Calculated properties

## Mo₃WSTe₇ (space group #6)
optB88-vdW results
volume: 26 Å³/atom

## TiHfO₄ (space group #166)
DFT-PBE results
hole mass (harmonic mean over directions): 0.635 m_e

## CoMgSr₃O₆ (space group #167), nonmagnetic calculation
PBEsol+U results
remark: doubtful: it includes the strain energy of another functional's geometry
energy relative to the ferromagnetic start: -663.6 meV per Co atom

## SnGe₂SiO₈ (space group #47)
SevenNet-l3i5 (machine-learned potential) results
formation energy: -1.7 eV/atom

## EuW2Fe10 (space group Immm)
PBE+U results
volume: 14 Å³/atom

## ScNa₃I₆ (space group #225), under an applied pressure of 3 GPa
PET-MAD-S 1.6 (machine-learned potential) results
volume: 36 Å³/atom

## SnSi₂O₆ (space group #5), under biaxial strain of -2.4% in the (100) plane
HSE06@PBE results
computed band gap: 5.2 eV

## YSc₆N₇ (space group #166)
WC results
density of states within about 0.4 eV of the Fermi level: 0.042 states/eV per atom